{"compound": "Tl4Ni3PdO14", "space_group": "R-3m", "method": "r²SCAN+U", "calculated least direct gap [eV]": 1.07}
{"compound": "PbS2", "space_group": "P-3m1", "method": "HSE06+D3", "calculated least direct gap [eV]": 1.01, "density [g/cm³]": 6.58, "energy above competing phases [meV/atom]": 392}
{"compound": "Sm3NbO7", "space_group": "P21/c", "method": "DFT-HSE06", "remark": "4f levels left out", "calculated least direct gap [eV]": 4.58}
{"compound": "La2W3O12", "space_group": "C2/c", "method": "r²SCAN+U", "calculated least direct gap [eV]": 4.46}